Simulation summary

Calculations on In2PbS4 [Pnma, No. 62] with HSE06 hybrid DFT yield a calculated band gap Eg of 2.14 eV.